Lu2TiO5 (space group Cmcm), (001) surface, 5.1 Å film
functional: SCAN+rVV10
calculated VBM–CBM gap: 2.90 eV

Rb$_{2}$VCl$_{3}$F (space group Immm)
functional: AM05
remark: not the ground state
magnetic moment: 0.43 Bohr magnetons per atom

NaInSe$_{2}$(11$\bar{2}$0) (space group R$\bar{3}$m), 6.0-Å-thick slab
functional: r2SCAN meta-GGA
calculated VBM–CBM gap: 1.40 eV

Fe$_{5}$Ga(100) (space group C2/m), 3.4-Å-thick slab
functional: r2SCAN meta-GGA
work function φ: 3.85 eV